cubic Ni₂TaAl(110) surface [Fm3̄m], treated as non-magnetic | r²SCAN | surface energy per unit area 2.20 J/m2
tetragonal BaLaY₂In₄(001) surface [P4/mmm], another termination | PBE | surface energy per unit area 0.69 J/m2
rhombohedral RbCoS₂(011̄5) surface [R3̄m], treated as non-magnetic | r²SCAN+rVV10 | surface energy per unit area 0.68 J/m2
antiperovskite SrPt₃P(201) surface | r²SCAN | surface energy per unit area 0.88 J/m2
marcasite osmium dinitride(121) surface | r²SCAN | surface energy per unit area 1.82 J/m2
tetragonal YbAu₂(110) surface [I4/mmm] | r²SCAN+rVV10 | surface energy per unit area 1.07 J/m2
cubic Hg (mercury) [Fm3̄m], (111)-oriented surface | r²SCAN+rVV10 | surface energy per unit area 0.44 J/m2
α-thorium disilicide(105) surface | PBE | surface energy per unit area 0.92 J/m2
tetragonal BaIr₄B₄(100) surface [P4₂/n] | PBE | surface energy per unit area 1.36 J/m2
cubic Ba₂La₃Ac₃In₈(110) surface [Pm3̄m] | r²SCAN+rVV10 | surface energy per unit area 0.78 J/m2
tetragonal BaAl₂Ge₂(105) surface [I4/mmm] | r²SCAN | surface energy per unit area 0.71 J/m2
orthorhombic Rb₃YAs₂(110) surface [Ibam] | r²SCAN+rVV10 | surface energy per unit area 0.37 J/m2
hexagonal ScRh₃B₂(112̄1) surface [P6/mmm] | r²SCAN | surface energy per unit area 1.93 J/m2
Yb3Cu2Te4 [F-43m], (100) surface | r²SCAN+rVV10 | surface energy per unit area 0.58 J/m2
tetragonal AuTh₂N₂(103) surface [I4/mmm] | r²SCAN | surface energy per unit area 0.89 J/m2
tetragonal PbS₂ (lead(IV) sulfide) [I4/mcm], (112)-oriented surface | r²SCAN+rVV10 | surface energy per unit area 0.41 J/m2